| crystal | symmetry | system | functional | result |
|---|---|---|---|---|
| Be2Sc2CO3 | P21 | - | DFT (r2SCAN) | ΔE_f -2.43 eV/atom |
| Ag4SeS | P21 | - | HSE06+D3 | computed band gap E_g 0.20 eV |
| intermetallic FePd | #11 | double counting: fixed, bands: pbesol, kelvin: 600 | PBEsol+DMFT at 600 K with a fixed double counting | proportion of states on the magnetic ions at the poorer edge of the DMFT band gap, defined as 0 if the gap is absent or set by a broad band 0.00 %; mean persistent Fe moment (DMFT) 2.77 μB |
| ScHfGe2N5 | #12 | - | DFT (r2SCAN) | total magnetic moment per atom 0.00 μB per atom |
| LiAl2O4 (lithium aluminum oxide) | #227 | - | DFT (r2SCAN) | calculated density 3.20 g/cc; energy above the lowest-energy combination of other phases 216 meV atom⁻¹; atomization energy per atom 5.55 eV/atom; total DOS at the Fermi energy 0.17 per eV per atom |
| Sc2Se3 (scandium selenide) | #167 | - | DFT (r2SCAN) | ΔE_f -1.92 eV/atom |
| SrZn2O(TeO3)2 | #155 | - | DFT (r2SCAN) | total magnetic moment per atom 0.00 μB per atom |
| Cr2GeC | P63/mmc | (10-10) surface, no spin | DFT (PBEsol) | work function Φ 4.38 eV |